LAK predicts that InGaO3 (R32) (ordered R3 structure with 75% unlike-atom pairs) (remark: doubtful: it includes the strain energy of another functional's geometry) has an E − E(R-3 ordering) of 21.13 meV/atom. LDA gives GaAlO3 (R3c) (remark: doubtful: it includes the strain energy of another functional's geometry) an E − E(R-3 ordering) of -3.535 meV/atom.